Formula; System; Method; Average interatomic distance in the bonds that stretch [Å]; Longitudinal interatomic force constant (Cartesian IFC) of the bond [eV/Å²]; H-bond contact distance between H and O [Å]
OH-terminated α-cristobalite SiO2(101) with 4.9 single Si-OH groups per nm²; band of the O-H stretch of weakly hydrogen-bonded OH bonded to Si (one mode per cell) at the reacting site before the step O-SiMe3* + SiH(NMe2)3 → O-SiH(NMe2)2* + SiMe3(NMe2) (earlier: SiMe3(NMe2) binds at O-H and loses NMe2 as HNMe2), 1.6 nm² cell; r²SCAN+rVV10; 0.968; 47.1; 2.30